DFT results

r2SCAN meta-GGA gives Al2ZnCu8 (P-1) a L* of 83, an a* of 23, a b* of 12 and a C* of 26.

r2SCAN meta-GGA gives Ag8Cu4La (I4/mmm) a L* of 85, an a* of 2, a b* of 11 and a C* of 12.